First-principles data

With r2SCAN+rVV10, we obtain for LaCu₂(101̄1) (P6/mmm)/AgScO₂(0001) (R3̄m) (remark: this method failed a lab check: work of separation) an ideal work of separation of 3.74 J m⁻².
With r2SCAN+rVV10, we obtain for Lu₂O₃(110) (Ia3̄)/InP(110) (F4̄3m) an ideal work of separation of 0.747 J m⁻², a minimum distance across the interface d_min of 2.19 Å and a dipole-induced potential shift at the interface of -1.49 eV.